Computed values

- SrBiMnFeO6 [R3], (02-21) surface: r2SCAN+U (remark: may be polar) surface formation energy 1.21 J/m²
- Mg3Al3N5 [R3m, No. 160]: DFT-HSE06 total magnetic moment per atom 0.00 Bohr magnetons per atom
- Hg3Cd2Te5 [P3221, No. 154]: DFT-r2SCAN volume per atom 32.1 Å^3/atom
- Pr3Lu3CrSbTe [P-62m], (11-20) surface: DFT-r2SCAN surface formation energy 0.92 J/m²
- FeSn4 [P4/mmm, No. 123]: DFT-r2SCAN modulus of rigidity 37 GPa, Young's modulus 91 GPa
- Hf3Ti2Co2Pd13 [P4/mmm, No. 123]: DFT-r2SCAN (remark: the magnetic order is undecided) total magnetic moment per atom 0.00 Bohr magnetons per atom
- cobalt mononitride [F-43m, No. 216]: DFT-r2SCAN modulus of rigidity 56 GPa, Young's modulus 152 GPa
- ZnFeAuSe3 [Pmn21, No. 31]: r2SCAN+rVV10 heat of formation -0.39 eV/atom